Relaxed structures from a DFT study of the etch step CHF3(g) → CHF2 (on 1 Ge) + F (on 1 Si) (CHF3 breaking its C-F bond) on bare Si0.5Ge0.5(100), with buckled dimers (p(2×2))

They can include metastable forms, forms that only their symmetry keeps from distorting, and reference structures, such as a clean host or a free molecule. Many lattices were held, and may come from another functional. Learned potentials proposed many of the starting structures, and made any amorphous part.

A slab (1 C, 3 F, 28 Ge, 17 H and 28 Si atoms), relaxed in r2SCAN+rVV10 with the first 32 atoms held:
77
Lattice="11.0667 0 0 0 11.0667 0 0 0 27.5" pbc="T T F"
H 3.598 0.842 6.015
H 9.121 0.841 6.005
H 4.704 1.916 6.021
H 10.257 1.954 6.036
H 0.807 3.582 6.037
H 6.372 3.599 6.017
H 1.93 4.685 6.029
H 7.483 4.721 6.046
H 9.133 6.326 6.044
H 3.584 6.371 6
H 4.724 7.489 6.036
H 10.237 7.505 6.044
H 0.831 9.102 6.049
H 6.342 9.119 6.042
H 1.928 10.234 6.017
H 7.467 10.225 6.018
Ge 2.767 0 6.959
Ge 8.3 0 6.959
Si 0 2.767 6.959
Ge 5.533 2.767 6.959
Ge 2.767 5.533 6.959
Si 8.3 5.533 6.959
Si 0 8.3 6.959
Si 5.533 8.3 6.959
Si 1.383 1.383 8.343
Ge 6.917 1.383 8.343
Si 4.15 4.15 8.343
Ge 9.683 4.15 8.343
Si 1.383 6.917 8.343
Si 6.917 6.917 8.343
Ge 4.15 9.683 8.343
Ge 9.683 9.683 8.343
Si 2.708 2.831 9.671
Si 0.044 5.523 9.702
Ge 5.545 5.516 9.728
Ge 2.772 8.253 9.744
Si 8.239 8.327 9.685
Si 5.537 11.064 9.723
Ge 0.009 0.03 9.769
Ge 8.349 2.716 9.793
Ge 4.083 1.403 10.989
Ge 9.633 6.907 10.97
Si 1.351 4.145 11.139
Si 6.946 4.13 11.069
Si 1.412 9.67 11.056
Si 9.736 1.381 11.248
Ge 4.187 6.901 11.236
Ge 6.894 9.693 11.183
Ge 5.53 2.76 12.422
Si 8.265 5.54 12.358
Ge 11.04 8.307 12.389
Si 2.755 11.045 12.366
Si 0.046 2.765 12.581
Ge 2.729 5.491 12.629
Si 5.546 8.314 12.648
Ge 8.355 11.054 12.671
Si 4.07 9.752 13.85
Si 1.488 1.331 13.851
Ge 9.622 4.216 13.868
Si 7.031 6.901 13.865
Ge 1.469 7.089 14.023
Si 9.662 9.508 13.993
Ge 6.997 1.529 14.059
Ge 4.065 3.991 14.057
Si 0.662 10.358 14.63
Si 4.862 0.713 14.665
Si 6.184 4.87 14.651
Si 10.403 6.323 14.662
Ge 3.11 2.194 15.547
Ge 7.891 3.357 15.538
Ge 8.675 7.829 15.501
Ge 2.425 8.881 15.507
H 10.042 1.823 16.91
F 8.853 0.206 16.951
F 10.998 0.09 17.296
C 9.905 0.877 17.441
F 9.714 1.077 18.743

A slab (1 C, 3 F, 28 Ge, 17 H and 28 Si atoms), relaxed in r2SCAN+rVV10 with the first 32 atoms held:
77
Lattice="11.0667 0 0 0 11.0667 0 0 0 27.5" pbc="T T F"
H 3.598 0.842 6.015
H 9.121 0.841 6.005
H 4.704 1.916 6.021
H 10.257 1.954 6.036
H 0.807 3.582 6.037
H 6.372 3.599 6.017
H 1.93 4.685 6.029
H 7.483 4.721 6.046
H 9.133 6.326 6.044
H 3.584 6.371 6
H 4.724 7.489 6.036
H 10.237 7.505 6.044
H 0.831 9.102 6.049
H 6.342 9.119 6.042
H 1.928 10.234 6.017
H 7.467 10.225 6.018
Ge 2.767 0 6.959
Ge 8.3 0 6.959
Si 0 2.767 6.959
Ge 5.533 2.767 6.959
Ge 2.767 5.533 6.959
Si 8.3 5.533 6.959
Si 0 8.3 6.959
Si 5.533 8.3 6.959
Si 1.383 1.383 8.343
Ge 6.917 1.383 8.343
Si 4.15 4.15 8.343
Ge 9.683 4.15 8.343
Si 1.383 6.917 8.343
Si 6.917 6.917 8.343
Ge 4.15 9.683 8.343
Ge 9.683 9.683 8.343
Si 2.717 2.824 9.674
Si 0.043 5.517 9.699
Ge 5.534 5.529 9.722
Ge 2.768 8.261 9.747
Si 8.244 8.312 9.684
Si 5.542 11.065 9.725
Ge 0.018 0.026 9.775
Ge 8.354 2.715 9.789
Ge 4.082 1.389 11.007
Si 6.957 4.157 11.04
Ge 9.667 6.923 10.981
Si 1.355 4.139 11.127
Si 1.425 9.675 11.077
Si 9.737 1.38 11.245
Ge 4.173 6.905 11.241
Ge 6.893 9.677 11.167
Si 8.272 5.549 12.342
Ge 5.56 2.792 12.388
Ge 11.036 8.329 12.406
Si 2.757 11.053 12.408
Si 0.09 2.729 12.573
Ge 2.69 5.51 12.628
Si 5.526 8.329 12.648
Ge 8.387 10.996 12.637
Ge 9.709 4.241 13.811
Si 7.039 6.934 13.842
Si 1.47 1.275 13.88
Si 4.019 9.691 13.91
Ge 6.899 1.376 13.95
Ge 4.026 3.978 14.018
Ge 1.441 7.106 14.043
Si 9.734 9.53 13.991
Si 6.053 4.994 14.649
Si 4.758 0.666 14.675
Si 10.375 6.356 14.691
Ge 7.803 3.346 15.067
Si 0.506 10.545 15.079
Ge 3.085 2.216 15.528
Ge 8.655 7.879 15.484
Ge 2.358 8.873 15.557
F 0.025 0.043 16.524
C 8.133 3.121 17.042
H 8.909 2.385 17.286
F 6.969 2.739 17.647
F 8.499 4.326 17.575

A slab (1 C, 3 F, 28 Ge, 17 H and 28 Si atoms), relaxed in r2SCAN+rVV10 with the first 32 atoms held:
77
Lattice="11.0667 0 0 0 11.0667 0 0 0 27.5" pbc="T T F"
H 3.598 0.842 6.015
H 9.121 0.841 6.005
H 4.704 1.916 6.021
H 10.257 1.954 6.036
H 0.807 3.582 6.037
H 6.372 3.599 6.017
H 1.93 4.685 6.029
H 7.483 4.721 6.046
H 9.133 6.326 6.044
H 3.584 6.371 6
H 4.724 7.489 6.036
H 10.237 7.505 6.044
H 0.831 9.102 6.049
H 6.342 9.119 6.042
H 1.928 10.234 6.017
H 7.467 10.225 6.018
Ge 2.767 0 6.959
Ge 8.3 0 6.959
Si 0 2.767 6.959
Ge 5.533 2.767 6.959
Ge 2.767 5.533 6.959
Si 8.3 5.533 6.959
Si 0 8.3 6.959
Si 5.533 8.3 6.959
Si 1.383 1.383 8.343
Ge 6.917 1.383 8.343
Si 4.15 4.15 8.343
Ge 9.683 4.15 8.343
Si 1.383 6.917 8.343
Si 6.917 6.917 8.343
Ge 4.15 9.683 8.343
Ge 9.683 9.683 8.343
Si 2.708 2.832 9.671
Si 0.045 5.525 9.703
Ge 5.547 5.515 9.728
Ge 2.773 8.251 9.745
Si 8.237 8.327 9.687
Si 5.536 11.065 9.723
Ge 0.008 0.03 9.767
Ge 8.35 2.715 9.793
Ge 4.09 1.412 10.99
Ge 9.637 6.914 10.973
Si 1.35 4.145 11.14
Si 6.955 4.137 11.068
Si 1.417 9.677 11.053
Si 9.735 1.378 11.248
Ge 4.188 6.897 11.238
Ge 6.887 9.689 11.184
Ge 5.54 2.774 12.425
Si 8.275 5.544 12.361
Ge 11.05 8.316 12.393
Si 2.762 11.049 12.362
Si 0.045 2.763 12.58
Ge 2.733 5.486 12.632
Si 5.541 8.308 12.655
Ge 8.344 11.055 12.668
Si 1.483 1.327 13.844
Si 4.058 9.745 13.85
Ge 9.614 4.196 13.876
Si 7.022 6.881 13.863
Ge 1.463 7.083 14.021
Si 9.645 9.511 13.996
Ge 6.989 1.526 14.059
Ge 4.061 3.986 14.069
Si 0.648 10.358 14.611
Si 4.854 0.705 14.66
Si 6.187 4.845 14.663
Si 10.407 6.294 14.662
Ge 3.103 2.182 15.549
Ge 8.681 7.807 15.482
Ge 2.4 8.884 15.499
Ge 7.906 3.33 15.565
F 5.849 9.493 16.83
F 5.356 7.38 16.991
C 5.8 8.448 17.676
H 6.79 8.251 18.091
F 4.914 8.729 18.635

A slab (1 C, 3 F, 28 Ge, 17 H and 28 Si atoms), relaxed in r2SCAN+rVV10 with the first 32 atoms held:
77
Lattice="11.0667 0 0 0 11.0667 0 0 0 27.5" pbc="T T F"
H 3.598 0.842 6.015
H 9.121 0.841 6.005
H 4.704 1.916 6.021
H 10.257 1.954 6.036
H 0.807 3.582 6.037
H 6.372 3.599 6.017
H 1.93 4.685 6.029
H 7.483 4.721 6.046
H 9.133 6.326 6.044
H 3.584 6.371 6
H 4.724 7.489 6.036
H 10.237 7.505 6.044
H 0.831 9.102 6.049
H 6.342 9.119 6.042
H 1.928 10.234 6.017
H 7.467 10.225 6.018
Ge 2.767 0 6.959
Ge 8.3 0 6.959
Si 0 2.767 6.959
Ge 5.533 2.767 6.959
Ge 2.767 5.533 6.959
Si 8.3 5.533 6.959
Si 0 8.3 6.959
Si 5.533 8.3 6.959
Si 1.383 1.383 8.343
Ge 6.917 1.383 8.343
Si 4.15 4.15 8.343
Ge 9.683 4.15 8.343
Si 1.383 6.917 8.343
Si 6.917 6.917 8.343
Ge 4.15 9.683 8.343
Ge 9.683 9.683 8.343
Si 2.707 2.832 9.67
Si 0.044 5.526 9.705
Ge 5.547 5.517 9.726
Ge 2.773 8.251 9.746
Si 8.239 8.327 9.686
Si 5.538 11.065 9.723
Ge 0.009 0.029 9.768
Ge 8.351 2.714 9.793
Ge 4.095 1.416 10.987
Ge 9.643 6.921 10.978
Si 1.35 4.142 11.139
Si 6.958 4.144 11.062
Si 1.423 9.681 11.056
Si 9.737 1.377 11.248
Ge 4.187 6.896 11.237
Ge 6.892 9.689 11.183
Ge 5.55 2.778 12.415
Si 8.279 5.545 12.36
Ge 11.057 8.323 12.4
Si 2.77 11.054 12.361
Si 0.047 2.758 12.582
Ge 2.733 5.483 12.63
Si 5.543 8.309 12.651
Ge 8.349 11.052 12.669
Si 1.486 1.319 13.846
Ge 9.613 4.192 13.874
Si 7.016 6.877 13.861
Si 4.064 9.747 13.85
Ge 6.989 1.531 14.043
Ge 1.466 7.079 14.024
Si 9.646 9.511 14.007
Ge 4.062 3.98 14.062
Si 0.654 10.35 14.622
Si 4.862 0.705 14.664
Si 6.188 4.835 14.655
Si 10.407 6.289 14.659
Ge 8.678 7.795 15.476
Ge 2.418 8.877 15.505
Ge 3.106 2.181 15.55
Ge 7.904 3.323 15.56
F 6.024 10.041 16.943
F 7.988 10.977 16.904
C 7.125 10.302 17.679
H 7.571 9.37 18.03
F 6.766 0.025 18.693

A slab (1 C, 3 F, 28 Ge, 17 H and 28 Si atoms), relaxed in r2SCAN+rVV10 with the first 32 atoms held:
77
Lattice="11.0667 0 0 0 11.0667 0 0 0 27.5" pbc="T T F"
H 3.598 0.842 6.015
H 9.121 0.841 6.005
H 4.704 1.916 6.021
H 10.257 1.954 6.036
H 0.807 3.582 6.037
H 6.372 3.599 6.017
H 1.93 4.685 6.029
H 7.483 4.721 6.046
H 9.133 6.326 6.044
H 3.584 6.371 6
H 4.724 7.489 6.036
H 10.237 7.505 6.044
H 0.831 9.102 6.049
H 6.342 9.119 6.042
H 1.928 10.234 6.017
H 7.467 10.225 6.018
Ge 2.767 0 6.959
Ge 8.3 0 6.959
Si 0 2.767 6.959
Ge 5.533 2.767 6.959
Ge 2.767 5.533 6.959
Si 8.3 5.533 6.959
Si 0 8.3 6.959
Si 5.533 8.3 6.959
Si 1.383 1.383 8.343
Ge 6.917 1.383 8.343
Si 4.15 4.15 8.343
Ge 9.683 4.15 8.343
Si 1.383 6.917 8.343
Si 6.917 6.917 8.343
Ge 4.15 9.683 8.343
Ge 9.683 9.683 8.343
Si 2.708 2.832 9.672
Si 0.045 5.526 9.705
Ge 5.547 5.514 9.727
Ge 2.772 8.251 9.745
Si 8.239 8.325 9.687
Si 5.537 11.064 9.723
Ge 0.009 0.033 9.767
Ge 8.35 2.715 9.793
Ge 4.093 1.412 10.991
Ge 9.642 6.918 10.978
Si 1.348 4.143 11.141
Si 6.958 4.139 11.066
Si 1.422 9.684 11.052
Si 9.734 1.379 11.249
Ge 4.182 6.892 11.237
Ge 6.886 9.685 11.183
Ge 5.541 2.778 12.424
Si 8.278 5.543 12.362
Ge 11.056 8.328 12.39
Si 2.766 11.054 12.366
Si 0.041 2.765 12.584
Ge 2.726 5.483 12.637
Si 5.537 8.301 12.652
Ge 8.344 11.051 12.665
Si 1.477 1.322 13.845
Ge 9.609 4.197 13.883
Si 7.011 6.87 13.862
Si 4.06 9.737 13.856
Ge 1.442 7.082 14.009
Si 9.634 9.502 13.997
Ge 6.99 1.524 14.055
Ge 4.053 3.978 14.071
Si 0.634 10.357 14.613
Si 4.855 0.701 14.657
Si 6.18 4.831 14.663
Si 10.38 6.305 14.671
Ge 3.102 2.173 15.547
Ge 8.644 7.818 15.499
Ge 2.388 8.881 15.489
Ge 7.903 3.324 15.567
F 2.731 5.458 16.81
F 0.635 4.962 17.127
C 1.68 5.656 17.622
H 1.441 6.721 17.68
F 1.977 5.158 18.823

A slab (1 C, 3 F, 28 Ge, 19 H and 28 Si atoms), relaxed in r2SCAN+rVV10 with the first 32 atoms held:
79
Lattice="11.0667 0 0 0 11.0667 0 0 0 27.5" pbc="T T F"
H 3.598 0.842 6.015
H 9.121 0.841 6.006
H 4.704 1.916 6.02
H 10.257 1.954 6.036
H 0.807 3.582 6.037
H 6.372 3.599 6.016
H 1.93 4.685 6.029
H 7.483 4.721 6.046
H 9.133 6.326 6.044
H 3.584 6.371 6
H 4.724 7.488 6.036
H 10.237 7.505 6.044
H 0.831 9.102 6.049
H 6.342 9.119 6.042
H 1.928 10.234 6.016
H 7.467 10.225 6.018
Ge 2.767 0 6.959
Ge 8.3 0 6.959
Si 0 2.767 6.959
Ge 5.533 2.767 6.959
Ge 2.767 5.533 6.959
Si 8.3 5.533 6.959
Si 0 8.3 6.959
Si 5.533 8.3 6.959
Si 1.383 1.383 8.343
Ge 6.917 1.383 8.343
Si 4.15 4.15 8.343
Ge 9.683 4.15 8.343
Si 1.383 6.917 8.343
Si 6.917 6.917 8.343
Ge 4.15 9.683 8.343
Ge 9.683 9.683 8.343
Si 2.717 2.817 9.674
Si 0.047 5.52 9.703
Ge 5.538 5.526 9.728
Ge 2.767 8.263 9.746
Si 8.25 8.309 9.689
Si 5.543 11.052 9.716
Ge 0.002 0.039 9.768
Ge 8.344 2.729 9.793
Ge 4.104 1.387 10.989
Ge 9.654 6.903 10.991
Si 1.361 4.143 11.133
Si 6.945 4.149 11.065
Si 1.409 9.685 11.055
Si 9.726 1.395 11.249
Ge 4.173 6.911 11.246
Ge 6.894 9.675 11.172
Si 2.735 0.007 12.363
Ge 5.497 2.801 12.381
Si 8.242 5.573 12.365
Ge 11.023 8.348 12.379
Si 0.065 2.762 12.58
Ge 2.741 5.468 12.64
Ge 8.352 11.034 12.644
Si 5.558 8.301 12.662
Ge 9.643 4.235 13.845
Si 4.072 9.761 13.835
Si 1.505 1.343 13.863
Si 7.033 6.887 13.9
Ge 6.874 1.443 13.962
Ge 4.167 4.016 14.026
Ge 1.342 7.006 13.969
Si 9.708 9.543 13.974
Si 4.738 0.749 14.705
Si 10.274 6.351 14.737
Si 0.441 10.649 15.022
Ge 7.735 3.403 15.141
Si 6.007 5.134 15.109
Ge 2.225 8.958 15.148
Ge 3.083 2.301 15.528
Ge 8.617 7.932 15.491
F 0.053 0.049 16.522
H 5.726 5.498 16.527
H 2.639 8.598 16.583
C 8.303 2.925 17.014
H 9.078 2.151 17.073
F 8.776 4.048 17.638
F 7.213 2.494 17.718

A slab (1 C, 3 F, 28 Ge, 17 H and 28 Si atoms), relaxed in r2SCAN+rVV10 with the first 32 atoms held:
77
Lattice="11.0667 0 0 0 11.0667 0 0 0 27.5" pbc="T T F"
H 3.598 0.842 6.015
H 9.121 0.841 6.006
H 4.704 1.916 6.02
H 10.257 1.954 6.036
H 0.807 3.582 6.037
H 6.372 3.599 6.016
H 1.93 4.685 6.029
H 7.483 4.721 6.046
H 9.133 6.326 6.044
H 3.584 6.371 6
H 4.724 7.488 6.036
H 10.237 7.505 6.044
H 0.831 9.102 6.049
H 6.342 9.119 6.042
H 1.928 10.234 6.016
H 7.467 10.225 6.018
Ge 2.767 0 6.959
Ge 8.3 0 6.959
Si 0 2.767 6.959
Ge 5.533 2.767 6.959
Ge 2.767 5.533 6.959
Si 8.3 5.533 6.959
Si 0 8.3 6.959
Si 5.533 8.3 6.959
Si 1.383 1.383 8.343
Ge 6.917 1.383 8.343
Si 4.15 4.15 8.343
Ge 9.683 4.15 8.343
Si 1.383 6.917 8.343
Si 6.917 6.917 8.343
Ge 4.15 9.683 8.343
Ge 9.683 9.683 8.343
Si 2.719 2.814 9.672
Si 0.049 5.522 9.701
Ge 5.536 5.528 9.727
Ge 2.765 8.266 9.748
Si 8.253 8.306 9.689
Si 5.54 11.053 9.717
Ge 0.005 0.037 9.771
Ge 8.342 2.73 9.794
Ge 4.095 1.38 10.997
Ge 9.661 6.904 10.996
Si 1.362 4.141 11.125
Si 6.942 4.154 11.066
Si 1.412 9.686 11.065
Si 9.726 1.394 11.248
Ge 4.172 6.912 11.244
Ge 6.894 9.673 11.164
Si 2.729 0.001 12.388
Ge 5.502 2.798 12.383
Si 8.244 5.57 12.367
Ge 11.026 8.358 12.394
Si 0.067 2.765 12.573
Ge 2.74 5.466 12.631
Ge 8.347 11.029 12.638
Si 5.56 8.299 12.656
Ge 9.649 4.231 13.84
Si 1.496 1.353 13.868
Si 7.037 6.897 13.897
Si 4.084 9.745 13.85
Ge 6.875 1.432 13.959
Ge 4.147 4.009 14.024
Ge 1.357 6.995 13.981
Si 9.694 9.547 13.979
Si 4.741 0.736 14.699
Si 10.283 6.345 14.726
Si 6.014 5.118 15.046
Si 0.412 10.672 15.014
Ge 7.736 3.399 15.132
Ge 2.207 8.969 15.139
Ge 3.083 2.292 15.535
Ge 8.625 7.923 15.497
F 0.031 0.065 16.517
H 9.095 2.142 17.041
C 8.322 2.919 16.999
F 8.807 4.038 17.62
F 7.242 2.487 17.717
